In3GaSe4 [Pm], sheet, 1 layer / DFT (LDA) (remark: doubtful) / ionization potential 5.96 eV
zinc diarsenide(001) surface [P43212], 14.5-Å-thick slab / DFT-r2SCAN / ionization potential 4.95 eV
TlAsSe3(100) surface [P21], 14.3-Å-thick slab / BEEF-vdW / ionization potential 4.92 eV
lutetium oxybromide [R-3m], freestanding sheet, 2 layers thick / rVV10 / ionization potential 7.15 eV
Bi5SbS3Te6, sheet / DFT-PBEsol (remark: doubtful) / ionization potential 5.14 eV
K2NiF4-type dicalcium silicate(001) surface, 11.6-Å-thick slab / DFT (LDA) / ionization potential 4.35 eV
ordered In0.5Ga0.5P0.5Sb0.5(100) surface [Pmm2], 18.9-Å-thick slab / sX-LDA / ionization potential 4.82 eV
ordered In0.25Ga0.75Te0.5Se0.5 [Cm], freestanding sheet, 2 layers thick / rev-vdW-DF2 (remark: doubtful) / ionization potential 5.50 eV
InAl4As3Sb2 [Imm2], (010) surface, 8.4 Å film / mTASK / ionization potential 5.15 eV
K2CsBr3(010) surface [Immm], 13.7-Å-thick slab / DFT-r2SCAN / ionization potential 6.05 eV
PtSrTeO6(11-20) surface [P312], 10.5-Å-thick slab / DFT (LDA) / ionization potential 6.05 eV
BiMgBaH(11-20) surface [P3m1], 12.0-Å-thick slab / HISS / ionization potential 4.59 eV
GaNiO3, (001)-cut slab, thickness ≈ 9 Å, indexed as {0001} in the underlying hexagonal cell, Sc substituted for the outermost Ga / DFT-HSE06 / ionization potential 7.74 eV
Bi2CaO4(001) surface [C2/m], 12.2-Å-thick slab / DFT-r2SCAN / ionization potential 5.80 eV
ordered Sn0.2Ge0.8S0.4Se0.6(11-20) surface [R3m], 7.8-Å-thick slab / r2SCAN-L (remark: doubtful: the cells may differ in a second way, such as a distortion that only some of them made, so their differences needn't come from the stated change) / ionization potential 4.88 eV
SnPb4S2Se3(11-20) surface [R-3m], 6.4-Å-thick slab / DFT-r2SCAN / ionization potential 4.14 eV
Cd2Zn3S2Te3 [R3m], (11-20) surface, 6.3 Å film / vdW-DF-cx / ionization potential 5.47 eV
InGa4As4Sb [Cm], (010) surface, 8.2 Å film / DFT-PBEsol / ionization potential 4.85 eV
MoCa2N3(001) surface [P-1], 11.8-Å-thick slab / MVS / ionization potential 4.20 eV
Pb4CaS5(001) surface [Immm], 10.4-Å-thick slab / HSEsol / ionization potential 4.71 eV
ZrMgN2(100) surface [Pnma], 9.6-Å-thick slab / DFT-HSE06 / ionization potential 4.75 eV
AlGaSe3, freestanding sheet / GAM / ionization potential 6.07 eV
BiHgBaNa(110) surface [F-43m], 5.7-Å-thick slab / DFT-HSE06 / ionization potential 3.45 eV
AlSr2GeP(010) surface [P21/m], 8.5-Å-thick slab / DFT-PBEsol / ionization potential 2.95 eV